RuPt2 [I4/mmm], (001) surface plane, slab thickness = 5.8 Å by DFT (PBEsol) -> work function 5.55 eV
stannite-type CZTSe by HSE06 hybrid DFT (remark: doubtful) -> computed largest energy gap near the Fermi level 0.672 eV; vs observed: Cu2ZnSnSe4 (I-4): band gap 1.04 eV
FrNa2SbS4 [I-42m], (100) surface, 7.3 Å film by TASK -> electron affinity χ 2.66 eV
Ni3Ti-type TiPd3 by AM05 (remark: doubtful: the average over energy may be far from the value at the Fermi level itself, and can even change the other way) -> electronic density of states near the Fermi level (within about 0.4 eV) 0.481 states/eV per atom
Y5RuIr4 [P4/mmm], (101) surface plane, slab thickness = 13.3 Å by DFT-LDA (remark: doubtful) -> electronic density of states near the Fermi level (within about 0.2 eV) 0.519 states/eV per atom
AuCoO2 [P63/mmc], Mn dopant on a Co site, 1 of 8 replaced by HSE06 hybrid DFT -> computed largest energy gap near the Fermi level 0.380 eV, computed electronic gap between occupied and empty levels 0.000 eV, total spin magnetic moment of the cell 4 μ_B, maximum local spin moment 3.898 μ_B
Ag2Al [P-62m], neutral Al vacancy (site 1 of 2), 27-atom cell by r2SCAN meta-GGA -> average outward relaxation of the first-neighbor shell around the defect -0.024 Å, maximum atomic displacement in the host lattice 0.072 Å
ordered Sn0.25Ge0.75 [Cmcm], neutral vacant Ge site (next to 2 Ge and 2 Sn), supercell size: 32 atoms by r2SCAN meta-GGA -> electronic density of states near the Fermi level (within about 0.4 eV) 0.192 states/eV per atom